Calculated properties

1. oxygen on Rh_ML/Ru(0001) exposed to 30 L O2 at 200 K: kinetic Monte Carlo on BEEF-vdW (VASP) oxygen surface coverage 0.34 ML
2. oxygen on Pd_ML/Pt(111) exposed to 300 L O2 at 600 K: kinetic Monte Carlo on r2SCAN (VASP) oxygen surface coverage 0.23 ML
3. oxygen adsorbed on Co(0001) after dosing 30 L O2 at 400 K: kinetic Monte Carlo on BEEF-vdW (VASP, hop ceiling: 0.1) oxygen surface coverage 0.34 ML
4. oxygen on Ru(0001) at +2% strain, after 300 L of O2 at 600 K: kinetic Monte Carlo on r2SCAN (VASP) oxygen surface coverage 0.76 ML
5. oxygen on Pd_ML/Ru(0001) exposed to 10 L O2 at 450 K: kinetic Monte Carlo on the mean of r2SCAN and BEEF-vdW oxygen surface coverage 0.00 ML
6. oxygen adsorbed on Ti(0001) after dosing 143 L O2 at 400 K: kinetic Monte Carlo on r2SCAN (VASP) oxygen surface coverage 0.88 ML
7. oxygen on V(110), after 300 L of O2 at 600 K: kinetic Monte Carlo on the mean of r2SCAN and BEEF-vdW (remark: a bulk oxide is more stable) oxygen surface coverage 1 ML
8. oxygen adsorbed on Ir(111) after dosing 100 L O2 at 300 K: kinetic Monte Carlo on r2SCAN (VASP) oxygen surface coverage 0.49 ML
9. oxygen adsorbed on Ta(110) after dosing 30 L O2 at 400 K: kinetic Monte Carlo on the mean of r2SCAN and BEEF-vdW (remark: a saddle wasn't confirmed) oxygen surface coverage 0.76 ML
10. oxygen adsorbed on Re(0001) after dosing 8 L O2 at 400 K: kinetic Monte Carlo on BEEF-vdW (VASP) oxygen surface coverage 0.60 ML
11. oxygen adsorbed on Pt(111) after dosing 30 L O2 at 400 K: kinetic Monte Carlo on the mean of r2SCAN and BEEF-vdW (remark: a saddle wasn't confirmed) oxygen surface coverage 0.00 ML
12. oxygen adsorbed on Zr(0001) after dosing 103 L O2 at 400 K: kinetic Monte Carlo on r2SCAN (VASP) oxygen surface coverage 0.78 ML